We ran BEEF-vdW on the (010) facet of orthorhombic Au3In5Sb (Imm2) (20.9 Å film) and found that its work function is 4.18 eV.

When the (110) facet of tetragonal ordered W0.5Mo0.5Al (P4mm) (11.4 Å film) is calculated with HSE03+SOC, the work function is 4.63 eV.

We ran AM05 on the (001) facet of orthorhombic Au5Cu6Zn (Immm) (17.7 Å film) and found that its work function is 4.52 eV.

When the (0001) surface of Ta5Mo2 (R-3m) (19.5 Å film) is calculated with HISS, the work function is 3.56 eV.

When the (010) facet of orthorhombic V4Ni2P3 (Amm2) (20.9 Å film) is calculated with r2SCAN, the work function is 4.12 eV.

We ran r2SCAN+SOC on the (001) facet of triclinic ScPd4Au5 (P-1) (12.1 Å film) and found that its work function is 4.96 eV.

When the (110) surface of Hf2ZrIrN (Cmcm) (9.3 Å film) is calculated with HSE06, the work function is 3.51 eV.

When the (110) facet of tetragonal Ti3InAl2 (P4/mmm) (4.0 Å film) is calculated with r2SCAN, the work function is 4.08 eV.

When a (100)-cut slab of Fe2Co3Ni2 (about 8 Å thick (on the ordered crystal's own axes), with Ru for the outermost Fe) is calculated with HSEsol, the work function is 4.17 eV.

When the (11-20) surface of CoCu5Sn6 (R-3) (10.6 Å film) is calculated with HSE03, the work function is 4.42 eV.

When the (100) facet of tetragonal SrCuGaN (P4/nmm) (3.7 Å film) is calculated with r2SCAN+SOC (remark: doubtful), the work function is 2.35 eV.

When the (001) surface of HfPt2Cu (Pmmn) (9.6 Å film) is calculated with LDA, the work function is 5.04 eV.

We ran HISS on the (110) facet of tetragonal Ir2PdGa3 (P4/mmm) (4.1 Å film) and found that its work function is 5.02 eV.

When the (10-10) surface of MnSn (P6/mmm) (7.7 Å film) is calculated with HISS, the work function is 4.32 eV.

We ran PBEsol on the (110) facet of tetragonal La5SiTe4 (I4/m) (14.2 Å film) and found that its work function is 2.97 eV.

We ran PBEsol on the (101) surface of Ag9Cu (P4/m) (6.8 Å film) and found that its work function is 4.30 eV.